First-principles data

Compound & Symmetry & System & Functional & Remark & Result & observed \\
\hline
Fe$_2$Co(110) surface & Cmme & 3.5 Å film & PBE & - & surface formation energy 2.46 J/m2 & - \\
MgZnSe2 & P3m1 & (11-20) surface, 6.1 Å film & SevenNet-l3i5 (machine-learned potential) & - & surface formation energy 0.39 J/m2 & - \\
CoAuTl$_2$Al$_2$ & R-3m & - & r2SCAN & - & density of states within about 0.2 eV of the Fermi energy 0.542 states/eV per atom & - \\
anatase-type ZrO$_2$(001) surface & I4$_1$/amd & 10.8 Å film & HSE06@PBE & - & electron affinity (EA) 2.06 eV & ZrO2 (phase not stated): electron affinity 2.4 eV \\
B$_2$NP(11-20) surface & R3m & 5.8 Å film & PBEsol & - & surface formation energy 0.22 J/m2 & - \\
zinc-blende ZnSe(110) surface & F-43m & 4.0 Å film & PBE & - & ionization energy 5.97 eV & ionisation energy 6.82 eV ((110) face, photothreshold) \\
InGaSeTe & Cm & - & PET-OMAD-S+D3(BJ) (machine-learned potential) & doubtful: it relaxed to a cell whose proportions differ from the given one's by over 8% & incompressibility 43 GPa & - \\
rutile HfO$_2$(001) surface & - & 4.8 Å film & PBE & - & electron affinity (EA) 2.19 eV & HfO2 (phase not stated): electron affinity 2.7 eV \\
MnP-type NiGe(100) surface & - & 5.3 Å film & PET-OMat-S (machine-learned potential) & - & surface formation energy 1.52 J/m2 & - \\
TaNb$_2$CN$_2$ & P3m1 & - & rev-vdW-DF2 & - & density of states within about 0.4 eV of the Fermi energy 0.390 states/eV per atom & - \\
LaYAl2O6 & R32 & neutral Al vacancy, 40-atom cell, from the pure elements & PBEsol & - & energy of formation 12.20 eV & - \\
CaY$_2$Te$_2$Se$_2$ & P2/m & - & RPBE & - & E$_{form}$ -1.69 eV per atom & - \\
ordered In$_{0.25}$Al$_{0.75}$P & Cm & - & PBE & - & orientationally averaged electronic relative permittivity ε$_r$,∞ 8.731; long-wavelength refractive index n$_∞$ averaged over polarisation directions 2.955 & - \\
ordered In$_{1.5}$Al$_{0.5}$O$_3$ & R3 & v$_\text{In}$ (q = 0) (site 2 of 3), 40-atom cell, from the pure elements & LDA & - & energy of formation 8.56 eV & - \\
HfZr$_2$Se$_6$ & P-31m & - & PET-OMat-S+D3(BJ) (machine-learned potential) & - & cell volume per atom 24.3 Å³/atom & - \\
W$_2$Mo$_5$(0001) surface & R-3m & 12.7 Å film & PBEsol & - & electron work function 4.07 eV & - \\
monoclinic Ga$_2$O$_3$(110) surface & - & 9.0 Å film & MACE-MPA-0 (machine-learned potential) & doubtful: the cells may differ in a second way, such as a distortion that only some of them made, so their differences needn't come from the stated change & surface formation energy 1.31 J/m2 & - \\
ordered Sn$_{0.25}$Si$_{0.25}$Ge$_{0.5}$(11-20) surface & R3m & 6.2 Å film, hydrogen-capped & PBEsol & - & γ (relative to bulk and molecular H$_2$) 0.246 J/m2 & - \\
fcc Cu(110) surface & - & 14.2 Å film & PBE+D3 & doubtful: it includes the strain energy of another functional's geometry & surface formation energy 2.33 J/m2 & Cu (Fm-3m): mean surface energy 1.6 J/m² (just below melting point, approximate) \\
Hf$_4$ZrTiN$_6$ & Cm & Nb$_\text{Hf}$ (site 1 of 4), 12.5% Nb & PBEsol & - & density of states within about 0.4 eV of the Fermi energy 0.329 states/eV per atom & - \\
NaLiY$_2$Se$_4$(010) surface & C2/m & 6.1 Å film & PBEsol & - & ionization energy 4.44 eV & - \\
As$_2$CrO$_6$ & P-31m & - & PBEsol & - & density of states within about 0.4 eV of the Fermi energy 0.285 states/eV per atom & - \\
CaMnCoP$_2$ & I-4m2 & v$_\text{Mn}$ (q = 0), 25-atom cell & PBEsol & - & density of states within about 0.4 eV of the Fermi energy 0.560 states/eV per atom & - \\
TiTaSi$_4$ & F222 & - & r2SCAN & - & cell length a 4.787 angstrom; lattice parameter b 8.299 angstrom; unit-cell edge length c 8.588 angstrom; mass density 6.641 g/cm³; mean NN distance 2.535 angstrom; smallest interatomic separation 2.514 angstrom & - \\